Computed values

Crystal  Symmetry  System  Theory  Remark  Result
NaMn2GaSe4  Pmn21  -  r2SCAN + SOC  -  magnetocrystalline anisotropy energy per unit volume 0.0049 MJ/m³; MCA energy 0.0031 meV per magnetic atom
Rh(111) on top of α-cristobalite-structured SiO2(111)  -  -  r2SCAN+rVV10  this method failed a lab check: a work of adhesion's change between two substrates  interfacial cleavage energy 0.33 J m-2; adhesion work (no more than twice the surface energy of the metal) 0.33 J m-2; Young–Dupré contact angle 151 deg
hexagonal Ca3 Eu1 Pt2 Si6  P6/mmm, No. 191  -  r2SCAN  -  absolute value of the nuclear quadrupole coupling constant of europium 2.18 MHz; highest pure quadrupole resonance frequency of europium 0.653 MHz; EFG tensor eigenvalue Vzz for Pt 51.7 ×10²¹ V/m²; ηQ(Pt) 0.00; ηQ(Si) 0.01
In2(BF4)F  Cm  -  r2SCAN+rVV10 shifted to the HSE06 gap  -  linear absorption coefficient (direct transitions, 589 nm) 24 per μm
tetragonal Ag3 Au1 La1  I4mm, No. 107  197Au Mössbauer parameters  r2SCAN  -  QS(Au) -2.91 mm/s; EFG tensor eigenvalue Vzz for Au -27.4 ×10²¹ V/m²; ηQ(Au) 0.00
tetragonal Fe1 Pd1 Rh1 V1  P4mm, No. 99  -  r2SCAN + SOC  -  Fe orbital magnetic moment (spin quantization axis along c) 0.061 Bohr magnetons; orbital magnetic moment of vanadium with spins along the a axis 0.001 Bohr magnetons; orbital magnetic moment of iron with spins along the a axis 0.059 Bohr magnetons
tetragonal Mn1 Pd1 Zr4  P4/mcc, No. 124  -  r2SCAN + SOC  -  magnetocrystalline anisotropy energy per unit volume -0.35 MJ/m³; MCA energy -0.26 meV per magnetic atom
Pd6Ag5Au  C2/m  197Au Mössbauer spectrum  r2SCAN  -  QS(Au) -0.68 mm/s; EFG tensor eigenvalue Vzz for Au -6.45 ×10²¹ V/m²; ηQ(Au) 0.05
tetragonal Ni6 Pt1 Rh1  P4/mmm, No. 123  -  r2SCAN  -  EFG tensor eigenvalue Vzz for Pt 0.60 ×10²¹ V/m²; ηQ(Pt) 0.00
Y2CoFeO6  C2/m  -  r2SCAN+U shifted to the HSE06 gap  -  energy at which direct absorption first reaches 1 per micrometre 3.58 eV; computed optical absorption onset relative to Eg 0.82 eV; energy at which direct absorption first reaches 10 per micrometre 3.84 eV; linear absorption coefficient (direct transitions, 589 nm) 0.00 per μm; ideal solar cell efficiency for a 0.5 μm thick absorber with direct absorption only 0.8 %
tetragonal In3 Pt1 Ti12  P4/mmm, No. 123  -  r2SCAN  -  EFG tensor eigenvalue Vzz for Pt 9.93 ×10²¹ V/m²; ηQ(Pt) 0.00
tetragonal NbPd3(001)/cubic ZnGa2O4(100)  -  -  r2SCAN+rVV10  this method failed a lab check: work of separation  work of separation (WoS) 2.85 J m-2